DFT results

Compound & Symmetry & System & Functional & Average distance between S and its 5 nearest neighbours [angstrom] \\
\hline
Sr2Ag2Bi2Se3S3 & P-1 & 2 + 2 superlattice & HSE06 hybrid DFT & 2.890 \\
SrAgBiS3 & No. 11 & - & HSE06 hybrid DFT & 2.876 \\